Computed values

HSE06 on r²SCAN geometries predicts that a Ga atom (bonded to 5 O; to 4 O without the defect; 3.65 Å from the defect) at an O vacancy holding one H (charge -1; as H on metal; the missing O was bonded to 1 In, 1 Ga and 2 Zn; nearest metals Ga at 1.2 Å, Ga at 1.7 Å, Ga at 2.8 Å, Zn at 3.0 Å and In at 3.3 Å) in amorphous InGaZnO4 (cooled at 3 K/ps) (remark: such values missed their lab check; a learned potential made the glass; it may ionize in a larger cell; metals trap two of the electrons, and in HSE06 such forms are almost never as stable as charge +1) has a quadrupole coupling C_Q of ⁷¹Ga of 18.6 MHz.
HSE06 on r²SCAN geometries gives a Ga atom (bonded to 4 O; 3.23 Å from the defect) at an O vacancy holding two H (charge +2; as one H on metal and a hydroxyl; the missing O was bonded to 3 Ga; nearest metals Ga at 1.8 Å, Ga at 1.9 Å, Ga at 2.4 Å, Ga at 3.1 Å and Ga at 3.5 Å) in amorphous Ga2O3 (remark: such values missed their lab check; a learned potential made the glass) a quadrupole coupling C_Q of ⁷¹Ga of 14.8 MHz.
HSE06 on r²SCAN geometries predicts that a Ga atom (neighbours O at 1.87, 1.90, 1.93, 1.97 and 2.18 Å; nearest metal In at 2.94 Å; 2.25 Å from the defect) at interstitial H (charge +1; as a hydroxyl; nearest metals Ga at 2.3 Å, Zn at 2.4 Å, Zn at 2.5 Å, Zn at 2.6 Å and In at 3.1 Å) in amorphous In-Ga-Zn oxide (In:Ga:Zn = 1:1:2) (remark: such values missed their lab check; a learned potential made the glass) has a quadrupole coupling C_Q of ⁷¹Ga of 13.3 MHz and a field-gradient asymmetry η of 0.46.
LAK on r²SCAN geometries predicts that a Ga atom (bonded to 4 O; 2.97 Å from the defect) at interstitial H (charge -1; as a hydroxyl; nearest metals Ga at 2.4 Å, Zn at 2.5 Å, Zn at 2.6 Å, Ga at 2.8 Å and Ga at 3.0 Å) in In-Ga-Zn oxide (amorphous, 1:1:4 metal atomic ratio) (remark: such values missed their lab check; a learned potential made the glass; it may ionize in a larger cell; metals trap two of the electrons, and in HSE06 such forms are almost never as stable as charge +1) has a quadrupole coupling C_Q of ⁷¹Ga of -8.9 MHz.
LAK on r²SCAN geometries predicts that a Ga atom (bonded to 4 O; to 5 O without the defect; 3.88 Å from the defect) at interstitial H (charge +1; as a hydroxyl; nearest metals In at 2.6 Å, Zn at 2.7 Å, In at 2.7 Å, Ga at 2.7 Å and In at 2.8 Å) in amorphous In-Ga-Zn oxide (In:Ga:Zn = 3:1:1) (remark: such values missed their lab check; a learned potential made the glass) has a quadrupole coupling C_Q of ⁷¹Ga of 20.1 MHz.
LAK on r²SCAN geometries predicts that a Ga atom (bonded to 4 O; 3.35 Å from the defect) at an O vacancy (charge +2; the missing O was bonded to 1 In and 2 Ga; nearest metals Ga at 2.6 Å, In at 2.7 Å, Ga at 3.1 Å, Ga at 3.3 Å and Zn at 3.4 Å) in In-Ga-Zn oxide (amorphous, 1:4:1 metal atomic ratio) (remark: such values missed their lab check; a learned potential made the glass; includes a lasting rearrangement of the glass) has a quadrupole coupling C_Q of ⁷¹Ga of -10.3 MHz.
LAK on r²SCAN geometries predicts that a Ga atom (neighbours O at 1.82, 1.85 and 1.88 Å; H at 1.69 Å; nearest metal In at 2.98 Å; 1.69 Å from the defect) at an O vacancy holding one H (charge -1; as H on metal; the missing O was bonded to 1 In and 2 Ga; nearest metals Ga at 1.8 Å, In at 2.1 Å, Ga at 2.7 Å, In at 3.2 Å and Zn at 3.3 Å) in In-Ga-Zn oxide (amorphous, 2:1:1 metal atomic ratio) (remark: such values missed their lab check; a learned potential made the glass; it may ionize in a larger cell; metals trap two of the electrons, and in HSE06 such forms are almost never as stable as charge +1; includes a lasting rearrangement of the glass) has a quadrupole coupling C_Q of ⁷¹Ga of 19.5 MHz and a field-gradient asymmetry η of 0.69.
r2SCAN predicts that a Ga atom (neighbours O at 1.77, 1.80 and 1.81 Å; nearest metal Ga at 2.83 Å; 2.32 Å from the defect) at an O vacancy (charge +2; the missing O was bonded to 2 Ga and 1 Zn; nearest metals Ga at 2.3 Å, Zn at 2.7 Å, Ga at 3.2 Å, Ga at 3.4 Å and Zn at 3.5 Å) in In-Ga-Zn oxide (amorphous, 1:3:2 metal atomic ratio) (remark: such values missed their lab check; a learned potential made the glass) has a quadrupole coupling C_Q of ⁷¹Ga of 63.5 MHz and a field-gradient asymmetry η of 0.22.
r2SCAN gives a Ga atom (bonded to 4 O; 2.77 Å from the defect) at an O vacancy holding two H (charge 0; as two H on metals; the missing O was bonded to 1 In and 2 Ga; nearest metals Ga at 1.9 Å, Ga at 2.0 Å, In at 2.3 Å, In at 3.2 Å and Ga at 3.2 Å) in amorphous In-Ga oxide (In:Ga = 3:1) (remark: such values missed their lab check; a learned potential made the glass) a quadrupole coupling C_Q of ⁷¹Ga of 20.6 MHz and a field-gradient asymmetry η of 0.60.
HSE06 on r²SCAN geometries predicts that a Ga atom (bonded to 4 O; 3.43 Å from the defect) at an O vacancy holding two H (charge 0; as two H on metals; the missing O was bonded to 3 Ga; nearest metals Ga at 2.0 Å, Ga at 2.0 Å, Ga at 2.5 Å, Ga at 3.2 Å and Ga at 3.6 Å) in amorphous InGaO_x (In/Ga = 1/5) (remark: such values missed their lab check; a learned potential made the glass; the sign means little, as η is near 1) has a quadrupole coupling C_Q of ⁷¹Ga of -7.1 MHz.
LAK on r²SCAN geometries gives a Ga atom (bonded to 5 O at 1.87 to 1.96 Å) in amorphous InGaO_x (In/Ga = 1/2) (defect-free, quenched sample 2) (remark: such values missed their lab check; a learned potential made the glass) a quadrupole coupling C_Q of ⁷¹Ga of -10.9 MHz.
LAK on r²SCAN geometries predicts that a Ga atom (bonded to 4 O; 3.60 Å from the defect) at an O vacancy holding one H (charge +1; as H on metal; the missing O was bonded to 1 In, 1 Ga and 1 Zn; nearest metals Ga at 1.6 Å, Zn at 2.0 Å, In at 2.4 Å, Zn at 3.5 Å and Zn at 3.7 Å) in In-Ga-Zn oxide (amorphous, 2:1:2 metal atomic ratio) (remark: such values missed their lab check; a learned potential made the glass) has a quadrupole coupling C_Q of ⁷¹Ga of -7.2 MHz.
r2SCAN predicts that a Ga atom (neighbours O at 1.82, 1.85, 1.90 and 2.31 Å; H at 1.69 Å; nearest metal Ga at 2.95 Å; 1.69 Å from the defect) at an O vacancy holding one H (charge +1; as H on metal; the missing O was bonded to 3 In and 1 Ga; nearest metals Ga at 1.8 Å, In at 2.3 Å, In at 2.4 Å, Ga at 3.2 Å and In at 3.3 Å) in amorphous InGaO_x (In/Ga = 1/1) (remark: such values missed their lab check; a learned potential made the glass) has a quadrupole coupling C_Q of ⁷¹Ga of -8.7 MHz and a field-gradient asymmetry η of 0.35.
HSE06 on r²SCAN geometries predicts that a Ga atom (with a share of the trapped electrons; neighbours O at 1.82, 1.84 and 1.90 Å; nearest metal In at 2.90 Å; 1.59 Å from the defect) at an O vacancy (charge 0; the missing O was bonded to 2 In and 1 Ga; nearest metals Ga at 1.6 Å, In at 1.8 Å, In at 1.9 Å, In at 3.1 Å and Ga at 3.3 Å) in In-Ga-Zn oxide (amorphous, 4:2:3 metal atomic ratio) (remark: such values missed their lab check; a learned potential made the glass) has a quadrupole coupling C_Q of ⁷¹Ga of 15.9 MHz and a field-gradient asymmetry η of 0.50.
LAK on r²SCAN geometries predicts that a Ga atom (bonded to 4 O; 2.86 Å from the defect) at interstitial H (charge -1; as a hydroxyl; nearest metals In at 2.6 Å, Ga at 2.6 Å, In at 2.6 Å, Ga at 2.9 Å and Ga at 3.3 Å) in In-Ga-Zn oxide (amorphous, 1:2:1 metal atomic ratio) (remark: such values missed their lab check; a learned potential made the glass; metals trap two of the electrons, and in HSE06 such forms are almost never as stable as charge +1; includes a lasting rearrangement of the glass) has a quadrupole coupling C_Q of ⁷¹Ga of 8.2 MHz.
LAK on r²SCAN geometries predicts that a Ga atom (bonded to 4 O; 2.05 Å from the defect) at an O vacancy (charge +2; the missing O was bonded to 2 Ga and 2 Zn; nearest metals Ga at 2.1 Å, Zn at 2.4 Å, Zn at 2.8 Å, Ga at 3.0 Å and Zn at 3.4 Å) in amorphous GaZnO_x (Ga/Zn = 1/2) (remark: such values missed their lab check; a learned potential made the glass; includes a lasting rearrangement of the glass) has a quadrupole coupling C_Q of ⁷¹Ga of 15.8 MHz.
r2SCAN gives a Ga atom (bonded to 4 O; to 5 O without the defect; 3.80 Å from the defect) at interstitial H (charge +1; as a hydroxyl; nearest metals Zn at 2.4 Å, In at 2.6 Å, Ga at 2.6 Å, In at 2.7 Å and In at 2.8 Å) in In-Ga-Zn oxide (amorphous, 10:1:1 metal atomic ratio) (remark: such values missed their lab check; a learned potential made the glass) a quadrupole coupling C_Q of ⁷¹Ga of 20.7 MHz and a field-gradient asymmetry η of 0.26.
r²SCAN with semicore states predicts that a Ga atom (bonded to 4 O at 1.82 to 1.88 Å) in In-Ga-Zn oxide (amorphous, 2:1:3 metal atomic ratio) (defect-free, quenched sample 1) (remark: such values missed their lab check; a learned potential made the glass) has a quadrupole coupling C_Q of ⁷¹Ga of 16.4 MHz.